{"compound": "BN", "space_group": "F-43m", "system": "interstitial H, net spin 1 μB at charge 0 and 0 μB at charge -1, in a metastable form at charge 0", "method": "HISS + one-dimensional multiphonon theory with HSE06 coupling", "remark": "depends on where the coupling is taken; such values missed their lab check badly, and real capture can be far faster", "direct nonradiative multiphonon electron capture cross section at T = 300 K, initial charge state 0 [cm²]": 2.4e-16}
{"compound": "oxygen interstitial near the heterointerface of an amorphous HfO₂ film on amorphous In₂O₃", "system": "1.1 Å into the amorphous In2O3 from interface 2, bonded to 2 In + 1 O at charge +2, bonded to 1 Hf + 3 In at charge -2", "method": "HISS", "remark": "one site in one model; one charge is only metastable; the glass itself may hold the carrier; includes a wider rearrangement of the stack; the defect moves or rebonds away from this site; not converged with the cell's size; the same calculation in HSE06 missed its lab check", "(0/-1) charge transition level above the a-In₂O₃ VBM [eV]": 3.09}
{"compound": "a shorted capacitor of wurtzite Al0.67Sc0.33N (0001) between Pt(111) electrodes", "system": "8 cation planes thick, ordered alloy with zigzag chains of the rarer cation, fcc Pt strained to fit the film, abrupt single-domain model, polarized from bottom to top, with one added N atom in the layer of cation plane 6 from the bottom, one per 55 Å², neutral cell, planes counted from the interface that the polarization points away from", "method": "r2SCAN+rVV10", "remark": "not checked against measurements", "local band energy relative to EF in cation plane 7, with the defect minus without [eV]": 0.02, "local band energy relative to EF in cation plane 8, with the defect minus without [eV]": 0.02}
{"compound": "cassiterite (O₂Sn)", "system": "N_O–In_Sn complex, in its lowest form at each charge", "method": "DD-r2SCAN", "remark": "the pair may not be bound; the supercell may bias an open shell's anisotropy; not checked against measurements", "sensitivity of the defect formation energy to biaxial tensile strain in the (001) plane, charge state -1, electron chemical potential at the VBM [meV/%]": -130, "formation energy strain slope, uniaxial tension ∥ [100], q = -1, EF − E_VBM = 0 [meV/%]": -26}
{"compound": "beta-Ga2O3", "space_group": "C2/m", "system": "F on O's site next to a vacancy of Ga, on the Ga site with 4 O neighbours at a mean 1.84 Å and the O site with 3 Ga neighbours at a mean 1.91 Å, net spin 3 μB at charge +1 and 2 μB at charge 0, in a metastable form at charge +1", "method": "r2SCAN meta-GGA", "remark": "one charge would lose its carrier to a band; this method missed its lab check", "transition level ε(+/0) measured from the VBM [eV]": -0.07, "donor ionization energy (+/0) [eV]": 3.09}
{"compound": "3C-SiC (F-43m) with Mg on 6.25% of the C sites (3.0×10²¹ cm⁻³)", "system": "periodic array of neutral dopants, at the undoped r2SCAN lattice, site symmetry 3m, no spin-orbit coupling", "method": "LAK on r2SCAN geometries", "remark": "not checked against measurements; another form is close in energy, and other methods may prefer it", "doping shift ΔEv of the lowest-energy component of the split VB edge [eV]": -0.343, "spectral weight (SW) of the lowest of the levels split from the top of the valence band [%]": 38, "doping-induced shift of the second-lowest VBM-derived level [eV]": -0.260, "VBM spectral weight (second split component from the bottom) [%]": 24, "shift on doping of the third-lowest level of the split valence band edge [eV]": 1.578, "spectral weight of the third-lowest level of the split top of the valence band [%]": 14}
{"compound": "Sn-doped MgZnO₂ (Pmc2₁), 12.5% Sn_Mg, 2.6×10²¹ cm⁻³", "system": "ordered alloy, periodic array of neutral dopants, at the undoped r2SCAN lattice, no spin-orbit coupling", "method": "TASK on r2SCAN geometries", "remark": "not checked against measurements; the host is distorted throughout the cell", "⟨E⟩ of the Sn p level in the conduction band w.r.t. the valence band top [eV]": 5.91, "bottom of the Sn p level in the conduction band (above the valence band edge) [eV]": 5.28, "top of the tin p level in the conduction band, referenced to the valence band top [eV]": 7.11, "percentage filling of the Sn-p level within the conduction band [%]": 0.0, "share on Sn of the Sn p level in the conduction band [%]": 32}
{"compound": "hydroxylated α-Al₂O₃(0001) slab carrying 15.3 bridging OH groups per square nanometer of surface", "system": "O atom (in C6H14AlO2; bonded to C and Al; accepting an H bond from O; one of 2 alike) of the adsorbed product of the step O-H* + Al(OiPr)3 → O-Al(OiPr)2* + iPrOH, coverage 0.73 per nm²", "method": "PBEsol ΔSCF on r2SCAN+rVV10 geometries", "remark": "not checked against measurements; the product may have lower forms", "core-level O 1s binding-energy shift (relative to O bonded to C and Al in gaseous Al(OiPr)3) [eV]": -2.11}
{"compound": "amorphous InGaZnO₄ with a surface OH density of 6.9 nm⁻²", "system": "band of the rock of CH3 bonded to C (mixed with the twist of CH2 bonded to C and Zn; the higher in wavenumber of 2 such; one mode per cell) at the reacting site before the step O-H* + O-ZnEt* → (O)2Zn* + C2H6 (earlier: ZnEt2 binds at O-H and loses Et as C2H6), 1.2 nm² cell", "method": "r2SCAN+rVV10", "remark": "such values missed their lab check in r2SCAN+rVV10; one small patch, and a learned potential made the glass", "wave number (harmonic) [1/cm]": 1255, "harmonic frequency ω of the deuterated analog (D for H) [1/cm]": 979}
{"compound": "amorphous mixed oxide of indium, gallium and zinc in the atomic proportions 5:1:6", "system": "O atom (neighbours Zn at 2.00 Å (which has 4 O), Zn at 2.01 Å (4 O), In at 2.14 Å (6 O), In at 2.34 Å (6 O)), defect-free, quenched sample 6, 1 eV broadening, energy scale calibrated to ZnO's measured peak", "method": "r2SCAN with a full core hole", "remark": "such values missed their lab check; a learned potential made the glass", "O K-edge absorption threshold (taken at a cross-section of 0.25 Mb) [eV]": 531.89, "O K-edge XAS centroid (528–548 eV) [eV]": 538.16, "energy position of peak 1 of 2 in the O K-edge X-ray absorption near-edge structure [eV]": 533.6, "O K-edge absorption peak energy (2nd of 2 peaks) [eV]": 537.5}
{"compound": "β-Si₃N₄(0001) with NH₂ at 6.0 × 10¹⁴ cm⁻² and NH at 6.0 × 10¹⁴ cm⁻²", "system": "reaction N-H* + Ge(OEt)4 → N-Ge(OEt)3* + EtOH (first ligand exchange), 1.50 nm² cell", "method": "r2SCAN+rVV10", "remark": "charges from the smooth valence density", "AIM charge of the reacting N atom in the transition structure [e]": -1.71, "AIM charge of the reacting H atom in the transition structure [e]": 0.55, "AIM charge of the reacting Ge atom in the transition structure [e]": 2.38, "AIM charge of the reacting O atom in the transition structure [e]": -1.20}
{"compound": "the aqueous cleavage of the Si-Br bond of Si(SiH3)3-Br (a cluster model of silicon after a halogen's etch) by HO2⁻ (keeping its O-O bond)", "system": "3 further explicit waters, etchant at 1 mol/L, associative path", "method": "r2SCAN-D4/SMD//B3LYP-D4", "remark": "this method missed its lab check; rough, as its top isn't a saddle", "effective activation Gibbs energy at 25 °C (maximum rise above the lowest preceding minimum, reactants included) [kJ/mol]": 19.8, "lg(k/s⁻¹) per bond from Eyring theory at 25 °C and c(etchant) = 1 mol/L": 9.3}
{"compound": "Cl/Si(100)-(2×1) (two Cl per dimer, one on each atom)", "system": "one impact of a neutral 5 eV F atom, incident along the normal, on a line that passes 1.91 Å from Si 1.2 Å below the top and 0.14 Å from Si 2.5 Å below the top, slab at 0 K, depths below the host's highest atom, negative above it", "method": "r2SCAN molecular dynamics", "remark": "the total energy wasn't well conserved; one trajectory, not a mean", "potential energy change at 1.2 fs [eV]": -0.46, "potential energy change at 9.7 fs [eV]": -0.47, "potential energy change at 18.1 fs [eV]": -0.46, "potential energy change at 26.6 fs [eV]": -0.50, "potential energy change at 34.9 fs [eV]": -0.78, "potential energy change at 42.9 fs [eV]": -1.54}
{"compound": "normal spinel Al₂MgO₄", "system": "point defect Be_Mg", "method": "DD-RSH-CAM", "remark": "the host's gap may be too wide", "transition level ε(+/0) measured from the VBM [eV]": 2.09, "donor ionization energy (+/0) [eV]": 7.15}
{"compound": "O vacancy with added 2 H near the interface of Al-doped HfO2/SiO2 on Si(001)", "system": "0.5 Å into the amorphous SiO2 from interface 2, the first interface of SiO2 with HfO2", "method": "HISS", "remark": "one site in one model; not checked against measurements", "ΔE_pass (molecular H₂ reference, EF at Si midgap, negative if exothermic) [eV]": -0.28}
{"compound": "Al₂Au", "space_group": "Fm3̄m, No. 225", "system": "point defect Mo_Au, rich limits set by the pure elements or spontaneous vacancies, ignoring other compounds", "method": "PBEsol on r2SCAN geometries", "remark": "not checked against measurements", "solution energy of Mo under Au-rich conditions, relative to bulk Mo [eV]": 3.20, "solution energy of Mo under Al-rich conditions, relative to bulk Mo [eV]": 1.84}
{"compound": "gaseous Al(tBu)2", "system": "name: bis(tert-butyl)aluminium", "method": "binary-encounter-Bethe (BEB) theory on G0W0 levels//ωB97X-D3(BJ)", "remark": "not checked against measurements", "total cross section for ionization by electron impact at 50 eV [Å²]": 27.1, "total cross section for ionization by electron impact at 70 eV [Å²]": 28.1, "total cross section for ionization by electron impact at 100 eV [Å²]": 26.8, "total cross section for ionization by electron impact at 200 eV [Å²]": 20.6, "total cross section for ionization by electron impact at 500 eV [Å²]": 11.8, "total cross section for ionization by electron impact at 1000 eV [Å²]": 7.08}
{"compound": "monoclinic HfO2(001) on amorphous SiO2", "system": "O atom (bonded to 1 Si at 1.60 Å and 1 Hf at 1.97 Å with an angle of 136°; 2.5 Å from the defect's centre; 0.8 Å into the amorphous SiO2 from the interface) at interstitial H (charge -1; 1.5 Å into the amorphous SiO2 from the interface) in a stack", "method": "HSE06 ΔSCF", "remark": "atoms' shifts narrowly missed their lab check; one small model of the interface; atoms move off their sites", "O 1s core-level shift relative to the same atom in the defect-free structure [eV]": -0.44}
{"compound": "regular Si-O bond near the interface of an orthorhombic Hf₀.₅Zr₀.₅O₂(100) film on amorphous SiO₂", "system": "0.6 Å into the amorphous SiO2 from interface 1, total charge 0, reaction: among the atoms of Si-O + NH3, a step that breaks Hf-O, Hf-O and N-H and forms Hf-O and O-H", "method": "r2SCAN+rVV10", "remark": "one path at one site in one model; not checked against measurements", "reaction energy [eV]": 2.49}
{"compound": "CH₃O* on Rh(100)", "method": "RPBE//rev-vdW-DF2", "remark": "the same calculation in rev-vdW-DF2 missed its lab check", "formation energy taking CH₄(g), H₂O(g) and H₂(g) as reference states [eV]": 1.45}
{"compound": "Si vacancy with added H near the interface of pseudomorphic Si0.75Ge0.25 on Si(001)", "system": "3.4 Å into the Si0.75Ge0.25 from interface 1", "method": "HSE06 hybrid DFT", "remark": "one site in one model; a nearby site is lower; a lower state of another sort isn't counted; not checked against measurements", "H dissociation energy to an interstitial site 8.3 Å into Si₀.₇₅Ge₀.₂₅, EF at EV of Si₀.₇₅Ge₀.₂₅ (positive if bound) [eV]": 1.77}
{"compound": "amorphous In-Ga mixed oxide with a molar In-to-Ga ratio of 1:2", "system": "Ga atom (bonded to 4 O at 1.81 to 1.89 Å), defect-free, quenched sample 7", "method": "r2SCAN meta-GGA", "remark": "such values missed their lab check; a learned potential made the glass", "C_Q(⁷¹Ga) [MHz]": 20.4, "EFG asymmetry parameter η": 0.86}
{"compound": "w-AlN", "system": "Nᵢ–B_Al complex, charge +2, Cs symmetry", "method": "r2SCAN meta-GGA", "average B–N bond length over 3 bonds to the defect B [Å]": 1.461, "mean separation of the defect's nitrogen atom from 2 neighbouring nitrogen atoms [Å]": 1.420, "net integrated spin magnetization [μ_B]": 1}
{"compound": "bulk CuCl2", "space_group": "C2/m", "system": "etch reaction CuCl2(s) + PF3(g) → CuCl2(PF3)(g)", "method": "HSE06-D3(BJ)//r2SCAN+rVV10", "remark": "only r2SCAN+rVV10 has a lab check's verdict", "energy of the overall reaction per atom removed [eV]": 1.40}